DFT results

According to PBE, tetragonal cesium silver manganese chloride (Cs$_2$AgMnCl$_6$) [P4$_2$/mnm] has a theoretical electronic band gap of 0.44 eV. According to r²SCAN, hexagonal manganese nickel antimonide (Mn$_6$NiSb$_6$) [P$\bar{6}$2m] has a highest magnetic moment on any atom of 3.84 μB, a μ_0M_s of 0.98 T, a magnitude of the spin polarization at the Fermi level of 2 % and a FM stabilisation energy against the most favourable competing order of 34 meV per magnetic atom.